Simulation summary

the reaction CHCHC(O)CHCHC* + O* → CCHCHC(O)CHC* + OH* on Mo(110) | harmonic transition-state theory on RPBE//rev-vdW-DF2 | log10 of the forward rate constant in s⁻¹ (200 °C, per site at unit coverages) -3.6 | log10 of the forward rate constant in s⁻¹ (300 °C, per site at unit coverages) -0.7 | log10 of the forward rate constant in s⁻¹ (400 °C, per site at unit coverages) 1.3 | log10 of the backward rate constant in s⁻¹ (300 °C, per site at unit coverages) 7.3
the reaction Rh(C2H4)(Cp)* → Rh(Cp)* + C2H4* on Rh(211) | harmonic transition-state theory on optB88-vdW//rev-vdW-DF2 (remark: the same calculation in rev-vdW-DF2 missed its lab check on barriers) | log10 of the forward rate constant in s⁻¹ (200 °C) 10.8 | log10 of the forward rate constant in s⁻¹ (300 °C) 11.3 | log10 of the forward rate constant in s⁻¹ (400 °C) 11.6 | log10 of the backward rate constant in s⁻¹ (300 °C, per site at unit coverages) 4.3
CH3C(C)CHC(CH)CH3* + O* → CH3C(CH)CHC(C)CH2* + OH* on Ru(10-15) | harmonic transition-state theory on rev-vdW-DF2 (remark: this method missed its lab check on barriers) | log10 of the forward rate constant in s⁻¹ (200 °C, per site at unit coverages) -0.4 | log10 of the forward rate constant in s⁻¹ (300 °C, per site at unit coverages) 1.9 | log10 of the forward rate constant in s⁻¹ (400 °C, per site at unit coverages) 3.6 | log10 of the backward rate constant in s⁻¹ (300 °C, per site at unit coverages) 3.1
reaction Ir(hfac)* + H* → Ir* + Hhfac* on Ir(211), Hhfac: hexafluoroacetylacetone (enol), hfac: hexafluoroacetylacetonate | harmonic transition-state theory on r²SCAN+rVV10//rev-vdW-DF2 (remark: the same calculation in rev-vdW-DF2 missed its lab check on barriers; the saddle is only one stage's, and another may be higher; DFT didn't follow the whole path) | log10 of the forward rate constant in s⁻¹ (200 °C, per site at unit coverages) -8.9 | log10 of the forward rate constant in s⁻¹ (300 °C, per site at unit coverages) -5.0 | log10 of the forward rate constant in s⁻¹ (400 °C, per site at unit coverages) -2.3 | log10 of the backward rate constant in s⁻¹ (300 °C, per site at unit coverages) 0.6